Calculated properties

1. CaSnB2S6 (R-3, rhombohedral), at 300 K: r2SCAN meta-GGA frequency at 50% cumulative lattice thermal conductivity 44 cm^-1, frequency at 90% cumulative lattice thermal conductivity 150 cm^-1
2. CoTeO4 (P21/c, monoclinic), at 600 K: r2SCAN+U frequency at 50% cumulative lattice thermal conductivity 90 cm^-1, frequency at 90% cumulative lattice thermal conductivity 207 cm^-1